## NbHfSi$_2$C$_4$ [Pm], 1:1 superlattice
DFT (r2SCAN) results
average distance d$_{avg}$ from Hf to the 4 nearest atoms: 2.182 Å
average distance d$_{avg}$ from Nb to the 4 nearest atoms: 2.126 Å